Simulation summary

At the optB88-vdW level, SrMg₂O₃(100) surface [#71] (10.0 Å film) shows a conduction band minimum below the vacuum level of 1.8 eV.

According to PBEsol, the (010) surface of In3Al2P3Sb2 [Cm] (4.2 Å film) has a conduction band minimum below the vacuum level of 3.7 eV.

According to r2SCAN+D3(BJ)-ATM, La₂ScTiO₆(010) surface [#14] (11.3 Å film) has a conduction band minimum below the vacuum level of 2.3 eV.

According to LDA, IrAsTe(001) surface [#14] (12.4 Å film) has a conduction band minimum below the vacuum level of 4.7 eV.

According to r2SCAN, the (100) surface of In2Ga3As4Sb [I-4m2] (8.4 Å film) has a conduction band minimum below the vacuum level of 3.9 eV.

According to r2SCAN+D3(BJ), a sheet of 4H-AgI [P63mc] (3 layers) has a conduction band minimum below the vacuum level of 3.8 eV.

At the LDA level, the (010) surface of InGa2PSb2 [Cm] (6.4 Å film) shows a conduction band minimum below the vacuum level of 4.7 eV.

At the r2SCAN level, a (010) slab of BeZnSe₂ (about 8 Å thick ({110} on the underlying cubic axes)) shows a conduction band minimum below the vacuum level of 2.8 eV.

According to PBEsol, the (100) surface of CeTeCl [P4/nmm] (4.4 Å film) has a conduction band minimum below the vacuum level of 4.4 eV.

According to LDA, a two-dimensional (2D) nanosheet of Sn₂SSe₃ [#8] (2 layers) (remark: doubtful) has a conduction band minimum below the vacuum level of 5.5 eV.

According to HISS, the (100) surface of MgLaNO [Pca21] (11.4 Å film) has a conduction band minimum below the vacuum level of 1.4 eV.

At the optB88-vdW level, the (100) surface of BaCaZnP2 [Cmc21] (8.3 Å film) shows a conduction band minimum below the vacuum level of 2.9 eV.